Calculated properties

Q: What does r2SCAN give for SrMgPd (space group Pnma)?
A: The plasma frequency along the a axis is 4.0 eV, the ħω_p,b is 4.4 eV and the c-axis plasma frequency is 3.5 eV.